First-principles data

Formula & Case & Theory & Remark & Result \\
\hline
amorphous In-Ga oxide (In:Ga = 1:5) & O atom (bonded to 2 In and 1 Ga; 3.18 Å from the defect) at interstitial H (charge -1; as a hydroxyl; nearest metals Ga at 2.4 Å, Ga at 2.7 Å, In at 2.7 Å, Ga at 2.8 Å and In at 3.2 Å) & r²SCAN & such values missed their lab check; a learned potential made the glass; it may ionize in a larger cell; metals trap two of the electrons, and in HSE06 such forms are almost never as stable as charge +1 & quadrupole coupling C_Q of ¹⁷O 4.56 MHz; field-gradient asymmetry η 0.67 \\
amorphous gallium zinc oxide with an atomic Ga:Zn ratio of 5:1 & O atom (bonded to 3 Ga; 3.07 Å from the defect) at an O vacancy (charge +2; the missing O was bonded to 2 Ga and 1 Zn; nearest metals Ga at 1.6 Å, Ga at 2.4 Å, Zn at 2.8 Å, Ga at 3.4 Å and Ga at 3.6 Å) & HSE06 on r2SCAN geometries & such values missed their lab check; a learned potential made the glass & quadrupole coupling C_Q of ¹⁷O 4.63 MHz \\
non-crystalline In–Ga–Zn oxide with [In]:[Ga]:[Zn] = 3:2:1 & O atom (bonded to 3 Ga and 1 Zn at 1.89 to 2.35 Å), pristine structure from quench run 4 & HSE06 on r2SCAN geometries & such values missed their lab check; a learned potential made the glass & quadrupole coupling C_Q of ¹⁷O 4.43 MHz \\
amorphous In-Ga-Zn oxide (In:Ga:Zn = 1:4:1) & O atom (bonded to 1 In, 2 Ga and 1 Zn; 2.82 Å from the defect) at interstitial H (charge -1; as H on metal; nearest metals Ga at 1.6 Å, Ga at 2.1 Å, In at 3.1 Å, Ga at 3.3 Å and Ga at 3.4 Å) & HSE06 on r2SCAN geometries & such values missed their lab check; a learned potential made the glass; usually not the lowest form at this charge; includes a lasting rearrangement of the glass; the sign means little, as η is near 1 & quadrupole coupling C_Q of ¹⁷O -1.19 MHz \\